Calculated properties

hybrid DFT (HSE06) gives Cu substituting for Zn (site 3 of 3) in MgZn3Se3Te (R3m) (1 in 12) (remark: doubtful: it includes the strain energy of another functional's geometry) a substitution energy of 1.32 eV.

hybrid DFT (HSE06) gives the Sr2Sn3O8 (110) surface (C2/m, #12) (5.6 Å slab) a computed smallest direct gap of 3.687 eV.

hybrid DFT (HSE06) gives the Sr2Ca2Mg (110) surface (I4/mmm, #139) (5.9 Å slab) (remark: doubtful: it includes the strain energy of another functional's geometry) a surface energy of 0.42 J/m2.

DFT (r2SCAN) gives the LaIrGe (11-20) surface (P63/mmc, #194) (4.3 Å slab) (remark: doubtful) a density of states within about 0.2 eV of the Fermi level of 0.503 states/eV per atom.

DFT-PBEsol gives the Ba_K defect (7-fold site) in K2HSBr (P21/m, #11) (1 of 12 replaced) a lattice constant a of 6.554 Å, a lattice constant b of 4.763 Å, a lattice constant c of 8.962 Å, a mean distance from the doped site to its 7 nearest neighbours of 3.171 Å and a change in volume per atom of 1.184 %.

DSH predicts that the neutral Va_Al defect (site 2 of 4) in Al7P6As (Imm2, #44) (simulation box of 28 atoms) (remark: doubtful: the moment doesn't fit the electron count, so bands are partly filled on this k-mesh) has a computed widest gap near the Fermi level of 0.933 eV, a computed gap between filled and empty levels of 0.000 eV, a net spin moment of the cell of 1.499 μB and a largest spin moment on one atom of 0.236 μB.

DFT (r2SCAN) gives a (100) film of Pd8Au3 (about 8 Å thick ({510} on the underlying cubic axes), with Ag for the outermost Pd) a work function of 4.78 eV.

DFT (r2SCAN) gives Pt3Ge2Si2 (P-1) a density of states within about 0.4 eV of the Fermi level of 0.285 states/eV per atom.

PET-OMAD-S (machine-learned potential) gives Rb2Cs2Au8AsP3 (C222, #21) a volume of 31.5 Å³/atom.

DFT (r2SCAN) gives Te substituting for P in HfP2S6 (Fdd2) (1 in 8) a lattice constant a of 8.343 Å, a lattice constant b of 12.39 Å, a lattice constant c of 21.46 Å, a mean distance from the doped site to its 4 nearest neighbours of 2.547 Å and a change in volume per atom of 10.36 %.

DFT (r2SCAN) gives the TiRhCu (110) surface (I4mm, #107) (8.9 Å slab) a work function of 4.50 eV.

DFT (r2SCAN) predicts that the Mg_Nb defect (12-fold site) in Nb3B2 (P4/mbm, #127) (1 of 18 replaced) has a lattice constant a of 6.196 Å, a lattice constant c of 3.300 Å, a mean distance from the doped site to its 12 nearest neighbours of 2.741 Å and a change in volume per atom of -0.134 %.

r2SCAN+rVV10 predicts that In substituting for Sn in PbSnS2 (R-3m) (1 in 7) has a substitution energy of 0.06 eV.

DFT (LDA) predicts that the (10-10) surface of AuBi2Sb (R-3m) (5.0 Å film) has a computed band gap of 0.00 eV.

hybrid DFT (HSE06) gives a (110) slab of TiPt (slab thickness of about 8 Å) a density of states within about 0.2 eV of the Fermi level of 0.472 states/eV per atom.

GAM gives the Ga_Ge defect (9-fold site) in Zr5Ge3 (Fmmm, #69) (1 of 12 replaced) a density of states within about 0.4 eV of the Fermi level of 0.908 states/eV per atom.

PBEsol+DMFT predicts that Ru (R-3m) has a largest lasting moment of a d shell in the paramagnet of 0.105 μB, a largest instantaneous moment of a d shell of 1.593 μB and a mass enhancement of the quasiparticles of 1.190.

hybrid DFT (HSE06) predicts that La5GaAl2 (I4/mcm, #140) has a density of states within about 0.4 eV of the Fermi level of 0.811 states/eV per atom.

r2SCAN+D3(BJ)-ATM+SOC gives the neutral Va_Si defect (site 2 of 6) in Si8CGe7 (Pmm2, #25) (32-atom supercell, elemental reference states) (remark: doubtful: it includes the strain energy of another functional's geometry) a formation energy of 2.55 eV.

rMS-RPBEl gives the neutral Cu_i defect in Ge3BiGaTe6 (Cm, #8) (simulation box of 33 atoms) a density of states within about 0.4 eV of the Fermi level of 0.320 states/eV per atom.

hybrid DFT (HSE06) gives NbAl17 (R3m, #160) a density of states within about 0.4 eV of the Fermi level of 0.314 states/eV per atom.

Measurements on BN (F-43m) find a band gap of 6.0 eV (cubic, uncertainty 0.5 eV, X-ray emission spectra). DFT (LDA) predicts that BN (F-43m, #216) has a computed widest gap near the Fermi level of 4.359 eV and a computed gap between filled and empty levels of 4.359 eV.

TASK predicts that the Ge_As defect (site 1 of 2) in Al7P5As2 (R3m, #160) (1 of 8 replaced) (remark: doubtful: the moment doesn't fit the electron count, so bands are partly filled on this k-mesh) has a net spin moment of the cell of 0.808 μB and a largest spin moment on one atom of 0.217 μB.

DFT-PBEsol gives Cl substituting for O (site 3 of 4) in Na2Ca2C3O9 (Amm2) (2.78% Cl) a net spin moment of the cell of 1 μB and a largest spin moment on one atom of 0.204 μB.